First-principles data

crystal & system & method & remark & most stable charge state for E$_F$ at the valence band maximum of monoclinic HfO$_2$ [e] & stable q for E$_F$ = CBM of monoclinic HfO$_2$ [e] \\
\hline
O vacancy near the interface of monoclinic-phase HfO$_2$(001) on an amorphous SiO$_2$ layer & 1.7 Å into the monoclinic HfO2 from interface 2, at a site bonded to 3 Hf & DFT (r2SCAN) & one site in one model; shallow levels aren't counted & 2 & 0.00 \\